Computed values

compound; symmetry; functional; result
tetragonal CuTaTi; No. 129; DFT-r2SCAN; density of states within about 0.2 eV of the Fermi level 0.897 states/eV per atom
monoclinic AlCa2Ga3Te8; No. 6; DFT-PBEsol; energy of formation -0.69 eV/atom
rhombohedral B2CdO6Ti; No. 148; SevenNet-0 (machine-learned potential); volume 10.5 Å³/atom
trigonal CdIn2Ni9; No. 164; PBEsol+SOC; net moment 0.22 μB/atom